When (Zn, Ta) co-doped rutile TiO2 with 4 Zn and 8 Ta on Ti sites in 12 formula units (most stable configuration found, fully relaxed, P42/mnm symmetry, ideal rutile axes, a ≤ b) is calculated with PBEsol on r2SCAN+rVV10 geometries (remark: not checked against measurements), the mean Z*aa(Ta) is 7.13 e, the site-averaged b-axis Born effective charge of tantalum is 7.13 e, the average dynamical effective charge of tantalum in the c direction is 7.90 e, the mean Z*aa(Zn) is 2.58 e, the site-averaged b-axis Born effective charge of zinc is 2.58 e and the average dynamical effective charge of zinc in the c direction is 2.83 e.